wurtzite AlN (space group P63mc), B on Al's site next to interstitial N, charge 0, spin 1/2, about Cs symmetry, nucleus: Al with 5 N at 1.86 to 2.28 Å, 2.28 Å from the atom with the most spin, mean of 2 alike
functional: DD-PBE0 on HSE06 geometries
remark: the isotropic part lacks core polarization
²⁷Al Fermi contact coupling A_iso: 21.3 MHz
²⁷Al dipolar hyperfine coupling b (A∥ = a_iso + 2b): 2.89 MHz

alpha-Al2O3, cobalt atom occupying an aluminum lattice site (Co_Al), charge -1, spin 3/2, about C3 symmetry, nucleus: Al with 6 O at 1.83 to 2.02 Å, 2.78 Å from the atom with the most spin, mean of 3 alike
functional: PBEsol on HSE06 geometries
remark: the isotropic part lacks core polarization
²⁷Al Fermi contact coupling A_iso: -0.19 MHz
²⁷Al dipolar hyperfine coupling b (A∥ = a_iso + 2b): 0.83 MHz